Relaxed structures from a DFT study of interstitial C at the C core of the 90° Shockley partial in SiC (F-43m)

They can include metastable forms and reference structures, such as a clean host or a free molecule. Learned potentials proposed many of the starting structures, and made any amorphous part.

The defect in the perfect supercell (C289Si288), relaxed in r2SCAN:
577
Lattice="16.0065 -15.0911 0 16.0065 15.0911 0 0 0 12.3218" pbc="T T T"
C 16.009 -13.204 -0.001
C 12.452 -10.689 -0.001
C 8.893 -8.176 0
C 19.558 -8.172 0.005
Si 10.673 -7.55 -0.001
Si 16.01 -7.547 -0.001
Si 21.328 -7.528 0.006
C 10.673 -5.666 -0.001
C 16.009 -5.661 0
C 21.333 -5.64 0.015
Si 7.114 -5.038 0
Si 12.453 -5.04 -0.001
Si 17.786 -5.03 0.002
Si 23.1 -4.978 0.035
C 7.114 -3.154 0
C 12.453 -3.155 0
C 17.785 -3.143 0.002
C 23.107 -3.1 0.024
C 28.456 -3.136 0.001
Si 3.557 -2.518 -0.001
Si 8.894 -2.531 0.001
Si 14.23 -2.522 0
Si 19.563 -2.509 0.004
Si 24.892 -2.496 0.008
C 8.896 -0.649 0.001
C 14.23 -0.635 0
C 19.562 -0.623 0.003
C 24.897 -0.612 0.005
C 30.236 -0.626 0
Si 0.001 0.001 -0.001
Si 10.681 -0.036 0.01
Si 16.007 -0.002 0
Si 21.339 0.011 0.005
Si 26.677 0.009 0.002
C 10.689 1.837 0.022
C 16.006 1.885 -0.001
C 21.34 1.896 0.002
C 26.679 1.893 0.001
Si 12.454 2.505 0.001
Si 17.784 2.516 0
Si 23.119 2.522 0.002
Si 28.458 2.518 0
C 17.783 4.403 0
C 23.12 4.406 0
Si 14.227 5.029 -0.001
Si 19.562 5.033 0
Si 24.9 5.031 0
C 8.904 6.945 0.03
C 19.561 6.918 0
Si 21.341 7.544 0
Si 10.665 7.563 0.002
C 10.67 9.447 0.001
C 16.006 9.433 0
C 21.341 9.429 -0.001
Si 12.447 10.069 0
Si 17.784 10.06 0
C 17.785 11.947 0
Si 14.228 12.58 0
Si 15.119 -12.576 1.539
C 15.12 -10.69 1.539
C 20.459 -10.689 1.535
Si 11.562 -10.062 1.54
Si 16.899 -10.061 1.538
C 11.563 -8.178 1.539
C 16.895 -8.175 1.541
C 22.233 -8.166 1.54
Si 13.342 -7.551 1.539
Si 8.004 -7.548 1.54
Si 18.672 -7.544 1.543
C 8.004 -5.664 1.54
C 13.342 -5.666 1.539
C 18.671 -5.657 1.545
Si 9.784 -5.04 1.54
Si 15.119 -5.034 1.54
Si 20.447 -5.02 1.549
Si 25.783 -5.021 1.543
C 9.785 -3.155 1.54
C 4.447 -3.146 1.539
C 15.119 -3.148 1.54
C 20.447 -3.133 1.549
C 25.785 -3.134 1.544
Si 6.226 -2.52 1.538
Si 11.566 -2.532 1.543
Si 16.896 -2.516 1.541
Si 27.565 -2.509 1.542
C 11.569 -0.651 1.546
C 0.891 -0.628 1.539
C 6.227 -0.633 1.537
C 16.896 -0.629 1.54
C 22.225 -0.608 1.55
C 27.567 -0.623 1.541
Si 2.67 0 1.538
Si 8.006 -0.007 1.537
Si 13.343 -0.008 1.541
Si 18.673 0.004 1.542
Si 24.006 0.012 1.544
Si 29.346 0.002 1.54
C 2.671 1.886 1.538
C 8.007 1.882 1.534
C 13.343 1.881 1.54
C 18.673 1.89 1.541
C 24.009 1.896 1.542
C 29.347 1.888 1.54
Si 4.451 2.516 1.536
Si 9.786 2.509 1.538
Si 15.119 2.514 1.54
Si 20.451 2.522 1.541
Si 25.788 2.519 1.541
C 9.783 4.401 1.529
C 15.117 4.401 1.539
C 20.451 4.407 1.54
C 25.789 4.404 1.54
Si 6.232 5.036 1.529
Si 11.558 5.031 1.535
Si 16.895 5.031 1.54
Si 22.23 5.033 1.54
C 11.563 6.92 1.536
C 16.893 6.918 1.539
C 22.23 6.918 1.54
Si 13.338 7.548 1.539
Si 18.672 7.546 1.539
C 13.338 9.435 1.54
C 18.673 9.432 1.54
Si 15.116 10.063 1.54
Si 20.452 10.059 1.539
C 15.117 11.949 1.54
Si 16.896 12.577 1.54
Si 24.013 -7.527 1.554
C 24.002 -5.64 1.556
Si 22.222 -2.49 1.554
C 16.009 -13.205 3.079
Si 17.788 -12.576 3.078
C 12.452 -10.69 3.08
C 17.789 -10.69 3.078
Si 14.231 -10.063 3.079
Si 19.568 -10.06 3.076
C 8.893 -8.176 3.08
C 14.23 -8.178 3.08
C 19.565 -8.174 3.081
Si 10.673 -7.551 3.079
Si 16.008 -7.547 3.081
Si 21.342 -7.541 3.08
C 10.674 -5.667 3.079
C 16.006 -5.661 3.081
C 21.339 -5.653 3.087
Si 7.115 -5.035 3.079
Si 12.454 -5.041 3.08
Si 17.783 -5.029 3.083
Si 23.115 -5.018 3.088
C 12.456 -3.159 3.079
C 7.115 -3.149 3.078
C 17.783 -3.142 3.083
C 23.115 -3.13 3.089
C 28.455 -3.141 3.081
Si 3.557 -2.517 3.079
Si 8.895 -2.524 3.078
Si 14.231 -2.522 3.08
Si 19.559 -2.508 3.085
Si 24.895 -2.506 3.083
C 3.559 -0.63 3.079
C 8.896 -0.637 3.076
C 14.232 -0.635 3.079
C 19.56 -0.621 3.084
C 24.897 -0.62 3.083
C 30.235 -0.627 3.08
Si 0.001 0 3.079
Si 5.338 -0.003 3.078
Si 10.676 -0.012 3.077
Si 16.008 -0.002 3.081
Si 21.336 0.016 3.085
Si 26.676 0.005 3.081
C 5.339 1.884 3.077
C 10.675 1.878 3.076
C 16.008 1.885 3.08
C 21.338 1.899 3.083
C 26.678 1.89 3.081
Si 7.117 2.513 3.074
Si 12.452 2.512 3.077
Si 17.785 2.517 3.081
Si 23.118 2.523 3.082
Si 28.457 2.516 3.08
C 7.118 4.401 3.072
C 12.45 4.4 3.077
C 17.784 4.403 3.08
C 23.12 4.407 3.081
Si 8.896 5.029 3.073
Si 14.227 5.03 3.078
Si 19.562 5.034 3.08
Si 24.899 5.031 3.08
C 8.894 6.918 3.087
C 14.228 6.917 3.079
C 19.562 6.919 3.08
Si 10.671 7.548 3.077
Si 16.006 7.547 3.08
Si 21.341 7.546 3.08
C 10.669 9.436 3.082
C 16.006 9.433 3.08
C 21.342 9.431 3.079
Si 12.448 10.064 3.08
Si 17.784 10.061 3.08
C 17.785 11.947 3.08
Si 14.227 12.578 3.08
Si 15.119 -12.576 4.619
C 15.121 -10.691 4.619
C 20.457 -10.691 4.618
Si 11.562 -10.062 4.62
Si 16.899 -10.061 4.619
C 11.562 -8.178 4.62
C 16.9 -8.175 4.621
C 22.233 -8.175 4.622
Si 13.341 -7.551 4.62
Si 8.004 -7.548 4.619
Si 18.678 -7.544 4.622
C 8.004 -5.664 4.619
C 13.342 -5.667 4.62
C 18.673 -5.658 4.623
C 24.006 -5.652 4.627
Si 9.784 -5.04 4.618
Si 15.119 -5.034 4.621
Si 20.449 -5.025 4.624
Si 25.786 -5.024 4.622
C 9.785 -3.155 4.616
C 4.446 -3.146 4.619
C 15.119 -3.148 4.621
C 20.45 -3.137 4.624
C 25.786 -3.137 4.623
Si 6.226 -2.521 4.618
Si 11.566 -2.531 4.615
Si 16.896 -2.515 4.622
Si 22.224 -2.494 4.62
Si 27.565 -2.511 4.622
C 0.89 -0.629 4.62
C 6.226 -0.635 4.618
C 11.568 -0.649 4.611
C 16.896 -0.629 4.622
C 22.226 -0.612 4.621
C 27.566 -0.625 4.621
Si 2.669 -0.001 4.619
Si 8.006 -0.01 4.616
Si 13.342 -0.008 4.617
Si 18.673 0.005 4.623
Si 24.007 0.011 4.621
Si 29.346 0.002 4.62
C 2.67 1.885 4.618
C 8.007 1.877 4.614
C 13.343 1.88 4.616
C 18.673 1.891 4.622
C 24.008 1.895 4.621
C 29.347 1.888 4.62
Si 4.449 2.513 4.617
Si 9.786 2.503 4.612
Si 15.119 2.513 4.619
Si 20.45 2.523 4.623
Si 25.788 2.519 4.62
C 9.784 4.395 4.617
C 15.117 4.4 4.619
C 20.451 4.407 4.621
C 25.789 4.404 4.62
Si 6.228 5.028 4.613
Si 11.561 5.028 4.617
Si 16.895 5.031 4.62
Si 22.23 5.033 4.621
C 11.561 6.917 4.619
C 16.895 6.917 4.62
C 22.23 6.918 4.62
Si 8.002 7.547 4.616
Si 13.339 7.547 4.618
Si 18.674 7.546 4.62
C 13.338 9.434 4.621
C 18.674 9.432 4.62
Si 15.116 10.062 4.62
Si 20.452 10.059 4.62
C 15.117 11.948 4.621
Si 16.896 12.576 4.62
Si 23.107 -4.986 6.148
Si 10.68 -0.033 6.147
C 10.686 1.843 6.135
C 16.008 -13.205 6.159
Si 17.786 -12.577 6.158
C 12.452 -10.689 6.16
C 17.788 -10.69 6.158
Si 14.232 -10.062 6.16
Si 19.566 -10.062 6.159
C 8.893 -8.176 6.16
C 14.231 -8.177 6.16
C 19.57 -8.174 6.163
Si 10.673 -7.55 6.16
Si 16.009 -7.547 6.16
Si 21.347 -7.544 6.164
C 10.673 -5.666 6.159
C 16.008 -5.661 6.161
C 21.342 -5.652 6.163
Si 7.114 -5.038 6.159
Si 12.452 -5.039 6.159
Si 17.786 -5.029 6.163
C 7.114 -3.154 6.158
C 12.453 -3.155 6.158
C 17.785 -3.143 6.163
C 23.113 -3.111 6.155
C 28.455 -3.139 6.162
Si 3.557 -2.519 6.159
Si 8.895 -2.532 6.156
Si 14.23 -2.522 6.16
Si 19.562 -2.509 6.164
Si 24.896 -2.497 6.16
C 3.557 -0.633 6.159
C 8.896 -0.65 6.153
C 14.23 -0.635 6.159
C 19.562 -0.623 6.163
C 24.898 -0.614 6.161
C 30.235 -0.627 6.16
Si 0.001 0 6.16
Si 5.336 -0.009 6.158
Si 16.007 -0.002 6.161
Si 21.339 0.011 6.163
Si 26.678 0.009 6.161
C 5.337 1.879 6.158
C 16.006 1.885 6.16
C 21.34 1.895 6.162
C 26.679 1.892 6.16
Si 7.116 2.499 6.155
Si 12.454 2.503 6.154
Si 17.784 2.517 6.161
Si 23.119 2.521 6.161
Si 28.458 2.518 6.16
C 7.117 4.389 6.153
C 12.449 4.395 6.158
C 17.783 4.403 6.161
C 23.12 4.406 6.161
Si 8.889 5.013 6.158
Si 14.228 5.027 6.158
Si 19.562 5.033 6.161
Si 24.899 5.031 6.16
C 8.897 6.909 6.162
C 14.229 6.916 6.157
C 19.562 6.918 6.161
Si 10.672 7.549 6.158
Si 16.007 7.546 6.159
Si 21.341 7.544 6.16
C 10.669 9.438 6.164
C 16.006 9.432 6.16
C 21.341 9.429 6.16
Si 12.45 10.066 6.162
Si 17.785 10.06 6.16
C 17.784 11.946 6.16
Si 14.228 12.579 6.161
Si 23.997 -7.432 7.617
Si 15.12 -12.574 7.7
C 15.121 -10.689 7.7
C 20.456 -10.692 7.697
Si 11.563 -10.061 7.7
Si 16.9 -10.06 7.7
C 11.563 -8.177 7.7
C 16.899 -8.174 7.7
C 22.261 -8.171 7.711
Si 13.342 -7.55 7.7
Si 18.677 -7.544 7.702
C 8.003 -5.665 7.699
C 13.341 -5.665 7.7
C 18.677 -5.656 7.702
C 23.994 -5.575 7.68
Si 9.783 -5.041 7.699
Si 15.119 -5.034 7.701
Si 20.454 -5.021 7.705
Si 25.791 -4.993 7.697
C 4.443 -3.152 7.7
C 9.784 -3.157 7.698
C 15.119 -3.147 7.701
C 20.452 -3.135 7.703
C 25.789 -3.115 7.701
Si 6.223 -2.53 7.698
Si 11.564 -2.533 7.698
Si 16.896 -2.516 7.702
Si 22.228 -2.498 7.705
Si 27.57 -2.498 7.702
C 0.889 -0.63 7.7
C 6.222 -0.648 7.698
C 11.565 -0.65 7.695
C 16.895 -0.629 7.702
C 22.229 -0.614 7.703
C 27.569 -0.616 7.701
Si 2.666 -0.005 7.699
Si 8.004 -0.035 7.693
Si 13.341 -0.011 7.698
Si 18.673 0.003 7.703
Si 24.008 0.011 7.703
Si 29.348 0.007 7.701
C 8.005 1.845 7.691
C 2.666 1.883 7.698
C 13.34 1.877 7.697
C 18.673 1.889 7.702
C 24.009 1.895 7.702
C 29.348 1.891 7.7
Si 9.802 2.432 7.665
Si 4.444 2.506 7.697
Si 15.117 2.512 7.7
Si 20.451 2.52 7.702
Si 25.789 2.52 7.701
C 9.809 4.307 7.654
C 15.116 4.399 7.699
C 20.451 4.405 7.701
C 25.789 4.404 7.7
Si 6.232 5.012 7.689
Si 11.563 5.012 7.703
Si 16.895 5.03 7.7
Si 22.23 5.032 7.701
C 11.56 6.908 7.696
C 16.893 6.916 7.701
C 22.23 6.916 7.7
Si 13.348 7.544 7.697
Si 18.672 7.545 7.701
Si 24.01 7.542 7.7
C 13.339 9.435 7.703
C 18.672 9.43 7.701
Si 15.119 10.062 7.7
Si 20.451 10.055 7.7
C 15.118 11.949 7.701
Si 16.896 12.575 7.7
C 16.01 -13.202 9.24
Si 17.788 -12.575 9.24
C 12.452 -10.688 9.241
C 17.791 -10.688 9.239
Si 14.232 -10.061 9.24
Si 19.571 -10.058 9.24
C 8.893 -8.176 9.241
C 14.231 -8.176 9.24
C 19.568 -8.171 9.236
Si 10.673 -7.55 9.24
Si 16.01 -7.546 9.24
Si 21.344 -7.527 9.248
C 10.673 -5.666 9.24
C 16.009 -5.66 9.241
C 21.343 -5.644 9.244
Si 7.113 -5.04 9.24
Si 12.452 -5.039 9.24
Si 17.787 -5.029 9.243
C 7.113 -3.156 9.24
C 12.453 -3.155 9.24
C 17.786 -3.142 9.243
C 23.117 -3.116 9.248
C 28.468 -3.114 9.243
Si 3.551 -2.527 9.24
Si 8.893 -2.535 9.239
Si 14.23 -2.522 9.241
Si 19.564 -2.51 9.245
Si 24.896 -2.495 9.247
C 8.894 -0.653 9.238
C 3.546 -0.646 9.239
C 14.229 -0.635 9.24
C 19.563 -0.623 9.243
C 24.898 -0.613 9.244
C 30.24 -0.618 9.241
Si 0.004 0.004 9.241
Si 5.321 -0.034 9.239
Si 10.677 -0.035 9.237
Si 16.007 -0.002 9.242
Si 21.34 0.01 9.244
Si 26.678 0.01 9.243
C 5.306 1.838 9.238
C 10.678 1.845 9.235
C 16.005 1.885 9.241
C 21.34 1.894 9.243
C 26.679 1.894 9.242
Si 7.075 2.42 9.233
Si 12.452 2.498 9.238
Si 17.784 2.516 9.242
Si 23.119 2.521 9.242
Si 28.459 2.519 9.241
C 7.045 4.271 9.218
C 12.452 4.388 9.236
C 17.783 4.402 9.241
C 23.12 4.405 9.241
Si 8.896 4.572 9.233
Si 14.229 5.026 9.239
Si 19.561 5.032 9.242
Si 24.9 5.031 9.241
C 14.226 6.914 9.241
C 19.561 6.917 9.241
C 8.911 7.432 9.215
Si 16.005 7.545 9.241
Si 21.34 7.543 9.241
Si 10.753 7.659 9.21
C 16.004 9.43 9.241
C 21.34 9.427 9.241
C 10.7 9.515 9.244
Si 12.471 10.102 9.244
Si 17.782 10.057 9.241
C 17.78 11.941 9.241
Si 14.236 12.59 9.242
Si 23.116 -4.999 9.265
C 8.62 6.198 9.713
Si 15.121 -12.574 10.781
C 15.122 -10.689 10.78
C 20.463 -10.688 10.776
Si 11.563 -10.061 10.781
Si 16.901 -10.06 10.78
C 11.563 -8.177 10.781
C 16.899 -8.174 10.78
C 22.2 -8.145 10.788
Si 13.342 -7.55 10.78
Si 18.679 -7.544 10.781
Si 23.976 -7.485 10.842
C 8.003 -5.665 10.781
C 13.342 -5.665 10.781
C 18.676 -5.656 10.783
C 23.975 -5.576 10.844
Si 9.783 -5.041 10.781
Si 15.12 -5.034 10.781
Si 20.454 -5.022 10.788
Si 25.772 -5 10.798
C 4.443 -3.152 10.781
C 9.784 -3.157 10.781
C 15.119 -3.147 10.781
C 20.452 -3.134 10.786
C 25.786 -3.117 10.788
Si 6.223 -2.53 10.781
Si 11.564 -2.532 10.781
Si 16.897 -2.516 10.783
Si 22.229 -2.495 10.792
Si 27.567 -2.5 10.785
C 0.889 -0.629 10.781
C 6.221 -0.647 10.78
C 11.565 -0.649 10.782
C 16.896 -0.629 10.782
C 22.228 -0.612 10.786
C 27.568 -0.616 10.784
Si 2.667 -0.003 10.78
Si 8.003 -0.032 10.782
Si 13.34 -0.01 10.781
Si 18.674 0.003 10.783
Si 24.008 0.012 10.785
Si 29.348 0.007 10.782
C 8.004 1.848 10.779
C 2.668 1.884 10.78
C 13.339 1.878 10.781
C 18.673 1.889 10.782
C 24.009 1.896 10.783
C 29.348 1.891 10.781
Si 9.808 2.419 10.81
Si 4.446 2.512 10.779
Si 15.117 2.512 10.781
Si 20.451 2.52 10.783
Si 25.789 2.52 10.782
C 9.835 4.271 10.829
C 15.116 4.399 10.78
C 20.451 4.405 10.782
C 25.79 4.404 10.781
Si 6.247 5.042 10.768
Si 11.565 5.011 10.771
Si 16.894 5.03 10.781
Si 22.23 5.032 10.782
C 11.538 6.919 10.762
C 16.893 6.916 10.781
C 22.23 6.916 10.781
Si 13.334 7.546 10.779
Si 18.672 7.545 10.781
Si 24.01 7.542 10.781
C 13.339 9.437 10.782
C 18.672 9.43 10.781
Si 15.118 10.062 10.783
Si 20.451 10.055 10.781
C 15.118 11.95 10.782
Si 16.896 12.576 10.782
Si 17.787 -12.576 12.32
C 17.789 -10.69 12.32
Si 14.232 -10.062 12.32
Si 19.569 -10.059 12.316
C 14.231 -8.177 12.321
C 3.558 -0.631 12.32
Si 5.337 -0.005 12.319
C 5.34 1.883 12.317
Si 7.119 2.511 12.313
C 7.123 4.404 12.306
C 12.451 4.398 12.319
Si 8.893 5.041 12.296
C 14.223 6.917 12.318
Si 16.004 7.546 12.32
